Calculated properties

The band of the symmetric C-H stretch of CH2 bonded to C and Si (one mode per cell) at the reacting site after the step O-H* + Si(nPr)(OMe)3 → O-Si(nPr)(OMe)2* + MeOH on amorphous SiO2 with 4.1 OH/nm² (simulation cell of 1.5 nm²) was studied in rev-vdW-DF2 (remark: one small patch, and a learned potential made the glass; the product may have lower forms), where its mean length of the stretching bonds equals 1.107 Å.

Within r2SCAN+rVV10, the band of the Si-H stretch of SiH3 bonded to Si (one mode per cell) at the reacting site after the step Si2H6(g) → Si2H5* + H* (at an adatom and the nearest rest atom (bare Si and bare Si)) on clean Si(111)-2×2 with adatoms (simulation cell of 1.5 nm²) (remark: the product may have lower forms) is found to have a mean length of the stretching bonds of 1.486 Å and a Cartesian force constant between the bond's two atoms (along the bond) of 16.5 eV/Å².